First-principles data

Σ3 (11-1)/(-1-15)[1-10] ATGB in CsCl-type RhAl / LAK + Landauer transport (remark: the same calculation in r2SCAN missed its lab check on pure metals' clean boundaries; may not be converged) / resistance-area product: 4.28 fΩ m² / average electron reflection coefficient, incident from the (11-1) grain: 62.9 % / average electron reflection coefficient, incident from the (-1-15) grain: 65.9 % / Landauer G/A: 0.1504 ×10¹⁵ S/m²
OH-terminated amorphous Al<sub>2</sub>O<sub>3</sub> (7.2 OH nm⁻²), N atom (bonded to 2 H and C, and to Al of the surface) of intact adsorbed tBuNH2, coverage 0.90 per nm² / r²SCAN ΔSCF on r²SCAN+rVV10 geometries (remark: one small patch, and a learned potential made the glass; the surface is metastable, as it has a lower form) / N 1s XPS peak position on a binding-energy scale zeroed at the adsorbate-free surface's vacuum level and calibrated with one measured line: 405.68 eV